| Compound | Space group | System | Method | Remark | Result |
|---|---|---|---|---|---|
| aqueous cleavage of the Si-O bond of Si(OH)2-O in the ring Si(OH)2O(SiH2O) (a cluster model of strained SiO2) by water (helped by H3PO4) | - | 3 further explicit waters, etchant at 1 mol/L, associative path | r2SCAN-D4/SMD//B3LYP-D4 | this method missed its lab check; the change with temperature is unreliable | log10 of the Eyring rate constant per bond (s⁻¹) at 80 °C and 1 M etchant 7.0; log10 of the Eyring rate constant per bond (s⁻¹) at 160 °C and 1 M etchant 6.2 |
| reaction RuCp2(g) + 20 O3(g) → Ru(s) + 10 CO2(g) + 5 H2(g) + 20 O2(g) | - | - | r2SCAN+rVV10//rev-vdW-DF2 | this method missed its lab check, putting depositions too far uphill | electronic energy change of the reaction, ΔE -75.89 eV; thermodynamic driving force as ΔG of reaction at 200 °C, each gas at 1 bar -85.56 eV; thermodynamic driving force as ΔG of reaction at 300 °C, each gas at 1 bar -87.49 eV; thermodynamic driving force as ΔG of reaction at 400 °C, each gas at 1 bar -89.38 eV |
| F/TiN(111) (Ti-terminated, clean), single adatom | - | - | transition-state theory on rev-vdW-DF2 | the same calculation in r2SCAN+rVV10 missed its lab check on barriers; the program warned about an electronic state | Γ_hop per path in the easiest direction at 25 °C 5.5e+07 s⁻¹; Γ_hop per path in the easiest direction at 100 °C 5.4e+08 s⁻¹; Γ_hop per path in the easiest direction at 250 °C 7.3e+09 s⁻¹; Γ_hop per path in the easiest direction at 400 °C 3.1e+10 s⁻¹ |
| an isolated pair of neutral H and Na atoms | - | lowest electronic state found, relative to the separate atoms | scalar-relativistic ωB97M-V | not checked against measurements | interatomic potential at 0.25 Å 181.8 eV; interatomic potential at 0.3 Å 119.9 eV; interatomic potential at 0.35 Å 82.22 eV; interatomic potential at 0.4 Å 58.51 eV; interatomic potential at 0.45 Å 43.12 eV; interatomic potential at 0.5 Å 32.84 eV |
| InGaZnO₄ in the amorphous phase | - | O atom (bonded to 2 In and 2 Zn; 3.23 Å from the defect) at interstitial H (charge -1; as a hydroxyl; nearest metals Ga at 2.4 Å, In at 2.5 Å, In at 2.7 Å, In at 2.9 Å and In at 3.1 Å) | r2SCAN | such values missed their lab check; a learned potential made the glass; metals trap two of the electrons, and in HSE06 such forms are almost never as stable as charge +1; includes a lasting rearrangement of the glass; the sign means little, as η is near 1 | ¹⁷O quadrupole coupling C_Q (eQV_zz/h) -1.00 MHz; quadrupolar asymmetry parameter ηQ 0.94 |
| isolated Se⁰–Rb⁰ atom pair | - | lowest electronic state found, positive if the Rb end is positive | scalar-relativistic r2SCAN | - | dipole moment with the atoms 1.3 Å apart 0.41 D; dipole moment with the atoms 1.4 Å apart 0.42 D; dipole moment with the atoms 1.5 Å apart 0.02 D; dipole moment with the atoms 1.6 Å apart -1.18 D; dipole moment with the atoms 1.8 Å apart 3.14 D; dipole moment with the atoms 2 Å apart 5.54 D |
| alpha-quartz silica | - | fluorine substitutional on oxygen, net spin 1 μB at charge 0 and 0 μB at charge -1, in a metastable form at charge 0 | DD-r2SCAN | one charge is never the lowest (negative U); it has rearranged away from the named sites; one vibration describes it poorly; such barriers missed their lab check, and real ones can be far lower | classical electron capture barrier at charge 0 from the configuration coordinate diagram 0.29 eV; nonradiative electron capture barrier in the Marcus approximation, charge state 0 before capture 0.05 eV; Marcus activation energy for hole capture by the defect in charge state -1 0.95 eV |
| dissociation of gas-phase InHCl₂⁺ into InHCl⁺ and Cl | - | - | ωB97M-V//ωB97X-D3(BJ) | not checked against measurements | ΔE of dissociation at 0 K 0.78 eV |
| Ti adlayer on the mixed Si/Ti-terminated Ti₅Si₃(0001) surface | - | 1.44 nm² cell | optB88-vdW//rev-vdW-DF2 | not checked against measurements; its magnetic state may differ from rev-vdW-DF2's | average formation energy per adsorbate with respect to solid Ti, 2.8 adsorbates/nm² 0.00 eV; average formation energy per adsorbate with respect to solid Ti, 4.2 adsorbates/nm² -0.01 eV; average formation energy per adsorbate with respect to solid Ti, 15.3 adsorbates/nm² 0.07 eV; average formation energy per adsorbate with respect to solid Ti, 16.0 adsorbates/nm² 0.06 eV |
| oxygen interstitial defect in a-In-Zn-O, In/Zn = 2/1 | - | at a site where it rests at charge 0 as a peroxide ion, with O bonded to In at 2.21 Å, In at 2.27 Å, In at 2.27 Å, and O bonded to In at 2.09 Å, In at 2.36 Å, In at 2.64 Å | HSE06 | a learned potential made the glass; not checked against measurements, and a related check on crystals missed; a single hole may be bound too weakly; one site in one model | (0/1-) thermodynamic transition level below the conduction band edge 0.35 eV; (1-/2-) thermodynamic transition level below the conduction band edge 1.12 eV; acceptor ionization energy (0/1-) 1.63 eV; (1-/2-) thermodynamic transition level above the valence band edge 0.86 eV |
| Σ83 (119)[1-10] symmetric tilt grain boundary in diamond-cubic Ge | - | - | HSE06 | from thin grains and few k-points, so it can be tenths of an eV off; a lower structure may exist; may depend on the cell's size | calculated E_gap 0.79 eV; EHO − E_VBM(bulk) -0.26 eV; lowest empty level relative to the bottom of the bulk conduction band -0.18 eV |
| S substituting for one Cu atom at a depth of 2.1 Å in Cu(111) | - | - | r2SCAN+rVV10 on rescaled rev-vdW-DF2 geometries | the same calculation in rev-vdW-DF2 missed its lab check on pure metals | ΔE for host + H₂S(g) → host with S replacing one Cu + H₂(g) + Cu(s) 0.66 eV; impurity segregation energy, E(this site) − E(same site type 4.1 Å deep) -0.06 eV |
| tetragonal (P42/nmc) ZrO2 with Lu on 6.25% of the cation sites and compensating vacancies on 1.56% of the O sites | - | clamped to the polar phase's (001) plane at 0% biaxial strain, in its own lowest orientation, one quasi-random Zr30Lu2O63 cell | PBEsol | not checked against measurements | orientationally averaged ε∞ 5.46 |
| pristine (-111) facet of m-ZrO₂ | - | surface Zr atom (bonded to 6 O, and to Cl of the adsorbate; 1.3 Å below the adsorbate-free surface's top heavy atom) beside the adsorbed product of the step MoO2Cl2 → MoO2Cl* + Cl*, coverage 0.75 per nm² | PBEsol ΔSCF on r2SCAN+rVV10 geometries | its lab check passed, but had no case like this; its calibration, in a metal, may not carry over; the product may have lower forms; less sure for a transition metal in a compound | binding energy Eb of the zirconium 3d5/2 level with respect to the vacuum level of the surface without adsorbates (calibrated to one measured line) 186.46 eV |
| rhodium metal (Rh) | Fm-3m | in shear on (001) along [100], other stresses relaxed | r2SCAN | - | elastic strain energy per atom at a shear strain of 1.4% 1.6 meV/atom; elastic strain energy per atom at a shear strain of 3.5% 10.3 meV/atom; elastic strain energy per atom at a shear strain of 7% 40.0 meV/atom; elastic strain energy per atom at a shear strain of 10.5% 84.7 meV/atom; elastic strain energy per atom at a shear strain of 12.2% 110.2 meV/atom; elastic strain energy per atom at a shear strain of 14% 136.4 meV/atom |
| tetragonal polymorph of Hf₀.₅Zr₀.₅O₂ (P42/nmc) with germanium replacing 6.25% of the host cations | - | clamped to the polar phase's (111) plane at -3% biaxial strain, in its own lowest orientation, one quasi-random Hf15Zr15Ge2O64 cell | r2SCAN+rVV10 | the tetragonal cell is distorted, and is tetragonal only on average | ⟨Z*⟩ of Ge 3.96 e; ⟨Z*⟩ of Hf 5.24 e; ⟨Z*⟩ of Zr 5.28 e; ⟨Z*⟩ of O -2.59 e |
| nickel (Ni) | Fm-3m | hydrogen interstitial migration, ferromagnetic, at the highest saddle for diffusion in three dimensions, H next to 3 Ni | RPBE | - | lower H vibrational frequency ħω normal to the jump path in a rigid host lattice 191 meV; ħω of H (stiffer of two modes perpendicular to the path, fixed host) 191 meV |
| Ga₀.₇₅Sc₀.₂₅N (wurtzite), Al content 25% of cation sites | - | stress-free, one quasi-random Ga24Sc12Al12N48 cell, single domain | r2SCAN | not checked against measurements | stiffness matrix element C11 310 GPa; stiffness matrix element C12 141 GPa; stiffness matrix element C13 119 GPa; stiffness matrix element C33 265 GPa; stiffness matrix element C44 88 GPa |
| the gas-phase reaction B(OEt)3 + H2O → B(OH)(OEt)2 + EtOH | - | - | transition-state theory on CCSD(T)//PBE0-D3(BJ) | not checked against measurements; the barrier from the reactants' complex may be much higher | lg(k′/s⁻¹) at 200 °C and 100 Pa coreactant partial pressure, pseudo-first-order -8.6; lg(k′/s⁻¹) at 300 °C and 100 Pa coreactant partial pressure, pseudo-first-order -6.7; lg(k′/s⁻¹) at 400 °C and 100 Pa coreactant partial pressure, pseudo-first-order -5.4 |
| unsupported (010) nanosheet comprising 12 cationic layers of orthorhombic Pca21-Hf₀.₅Zr₀.₅O₂ | - | polar axis c, Hf and Zr in alternate planes, bare | r2SCAN+rVV10 | the same calculation in HSE06 missed its lab check; the k-mesh can miss a band edge | ionisation energy I from bulk Ev (mean of top and bottom faces) 7.63 eV |
| SiFI_ad → SiF_ad + I_ad on IrSi (011) (Si-terminated, axes b < a < c) | - | - | rev-vdW-DF2 | this method missed its lab check; the saddle has no imaginary mode on a rigid slab | Ea from the adsorbed reactant 0.47 eV |
| substrate-free HfO₂ film 8 cation layers thick, cut parallel to the (-101) plane of the monoclinic P21/c crystal | - | with 1 × (3 O replaced by 2 N) on each face per 35 Å² cell | r2SCAN+rVV10 | not checked against measurements | magnitude of the lateral cation–anion polar displacement at the film's mid-thickness 0.056 Å; unsigned cation–anion polar displacement along the film normal at mid-thickness 0.000 Å |
| cobalt disilicide (CoSi₂) | Fm-3m | free-standing 1.2 nm diameter [100] nanowire, 48 atoms per repeat, as Co16Si32 | PBEsol on rescaled r2SCAN geometries | functionals differ widely on its moments; its moments gain little, and may vanish with more k-points | N(EF) 0.384 states/(eV atom) |
| substitutional Br on one Sc site 4.8 Å below the Sc-terminated ScSi(010) surface | - | axes c < a < b, Br relaxes off the site | r2SCAN+rVV10 on rescaled rev-vdW-DF2 geometries | the same calculation in rev-vdW-DF2 missed its lab check on pure metals; run without spin, though it may be magnetic; metastable, as a structure with a displaced host atom lies lower | substitution energy ΔE_sub (Br source: HBr gas minus 0.5 H₂, Sc sink: solid Sc) 3.89 eV |
| Al+V co-substituted ZrO₂ with the tetragonal P42/nmc structure (cation-site fractions: 6.25% Al, 6.25% V) | - | stress-free, one quasi-random Zr28Al2V2O64 cell | r2SCAN+rVV10 | the tetragonal cell is distorted, and is tetragonal only on average | volume per cation site 33.52 Å³ |
| P-4m2 phase of Si₃Ge in which bismuth substitutes for 4.17% of the silicon atoms (1.5×10²¹ dopants per cm³) | - | ordered alloy, periodic array of neutral dopants, site beside 2 Si and 2 Ge, at the undoped r2SCAN lattice, site symmetry mm2, no spin-orbit coupling | HSE06 on r2SCAN geometries | this method missed its lab check; another form is close in energy, and other methods may prefer it | calculated change in Eg with doping (host-like valence edge to host-like conduction edge) -0.066 eV |
| Au3Cd5 | I4/mcm | r2SCAN structure | r2SCAN + Boltzmann transport with a constant relaxation time | this method missed its lab check on Hall coefficients for a constant mean free path | ordinary low-field Hall coefficient RH for B ∥ a at 295 K (negative for electrons) -4.30 ×10⁻¹⁰ m³/C; ordinary Hall resistivity per unit field ρH/B at 295 K for weak B along c (negative for electron-like conduction) -7.79 ×10⁻¹⁰ m³/C; low-field ordinary Hall constant at 295 K, averaged over field directions (positive if hole-like) -5.46 ×10⁻¹⁰ m³/C |
| Nb₂AlC MAX phase | P6₃/mmc | r2SCAN structure | LAK + Boltzmann transport with a constant mean free path | the same calculation in r2SCAN missed its lab check; so anisotropic that a polycrystal's value can lie far from the mean | Hall carrier concentration nH at 295 K (from the magnitude of the mean RH) 2.15 ×10²² cm⁻³; Hall mobility per nm of mean free path at 295 K 2.16 cm²/Vs |
| atomic N adsorbed on fluorinated wurtzite ZnO(10-10), with 11.9 F per nm² | - | coverage 0.75 per nm² | r2SCAN+rVV10 | the surface is metastable, as it has a lower form; a bond of the surface opens | d_min(N_ads-Zn_surf) 1.99 Å; d_min(N_ads-O_surf) 1.36 Å |
| gas-phase dissociative attachment (e + SiH(OH)₃ → OH + SiH(OH)₂⁻) | - | - | B2GP-PLYP-D3(BJ)//ωB97X-D3(BJ) | not checked against measurements | Eth (thermochemical, 0 K) 4.73 eV |
| ZrCo₂Si₂ (zirconium cobalt silicide) | I4/mmm | - | r2SCAN + Boltzmann transport | this method missed its lab check | electrical resistivity due to phonon scattering at 673 K, current along a 44.2 μΩ cm; ρc(673 K), phonon-limited 18.6 μΩ cm; ρph,avg at 673 K (average over directions) 30.3 μΩ cm |
| outward migration of hydrogen at the Al/Sc-terminated (111) surface of Al₃Sc | - | the most weakly bound atom of an adsorbed layer of 10.3 H atoms/nm² (9 per cell), with the others left on the surface, from its most stable site 2.15 to 4.3 Å deep to that up to 2.15 Å deep | r2SCAN+rVV10 on rescaled rev-vdW-DF2 geometries | not checked against measurements | overall ΔE‡ (no ZPE correction) 0.10 eV |